Calculated properties

C atom adsorbed on Rh(111) at an I precoverage of 6.0 nm⁻², simulation cell of 1.01 nm² in the surface plane by r²SCAN+rVV10//rev-vdW-DF2 (remark: the same calculation in rev-vdW-DF2 missed its lab check on clean surfaces; the slab's lower magnetic state isn't used) → formation energy ΔE_f with respect to gaseous CH4 and H2 2.20 eV, ΔE_ads relative to the clean surface (positive = weaker adsorption) 0.80 eV
amorphous sp²-bonded BN, reaction B-N + NH3 → B-NH2 + H-N of one molecule with one B-N bond, at one 1.51 Å bond picked for a low transition state and for a low product, with the attacked B bonded to 3 N, and the leaving N to 3 B at angles of 105° and 135° to the bond by PBE0-D3(BJ) on r²SCAN+rVV10 geometries (remark: the same calculation in r2SCAN+rVV10 missed its lab check on reaction energies; the glass is a bond-switching model) → reaction energy relative to the gas-phase molecule and the pristine glass (negative = exothermic) -2.88 eV